Calculated properties

When a C atom (bonded to H, O and 2 C) of intact adsorbed iPrOH on amine-functionalized monoclinic HfO₂(001) bearing 3.8 bridging NH₂ and 3.8 bridging OH groups per square nanometer (adsorbed at a surface density of 0.95 × 10¹⁴ per cm²) is calculated with r2SCAN on r2SCAN+rVV10 geometries (remark: the surface is metastable, as it has a lower form), the Bader effective charge of carbon in the ground state is 0.48 e, the net Bader charge of the core-ionized carbon atom, core-hole charge included is -0.60 e and the core-hole-induced increase in the adsorbate's Bader electron count (overestimates CT) is 0.12.
When a C atom (bonded to 2 H, O and C) of intact adsorbed EtOH on OH-terminated α-Al₂O₃(0001) with terminal and bridging OH densities of 5.1 and 5.1 nm⁻², respectively (adsorbed at a surface density of 0.73 × 10¹⁴ per cm²) is calculated with r2SCAN on r2SCAN+rVV10 geometries (remark: a bond of the surface opens), the Bader effective charge of carbon in the ground state is 0.49 e, the net Bader charge of the core-ionized carbon atom, core-hole charge included is -0.58 e and the core-hole-induced increase in the adsorbate's Bader electron count (overestimates CT) is 0.12.
We ran r2SCAN on r2SCAN+rVV10 geometries on a C atom (in C5H9N2, which has no bond to the surface; bonded to H and 2 N) of reacted 1,3-dimethylimidazol-2-ylidene (turned into C5H9N2 (with H from the slab, with no bond to the surface)) on amorphous SiO₂ bearing 2.1 trimethylsiloxy (OSiMe3) groups and 2.1 OH per nm² (adsorbed at a surface density of 0.69 × 10¹⁴ per cm²) (remark: one small patch, and a learned potential made the glass; the surface is metastable, as it has a lower form; other products may be lower) and found that its Bader effective charge of carbon in the ground state is 1.01 e, its net Bader charge of the core-ionized carbon atom, core-hole charge included is -0.16 e and its core-hole-induced increase in the adsorbate's Bader electron count (overestimates CT) is 0.12.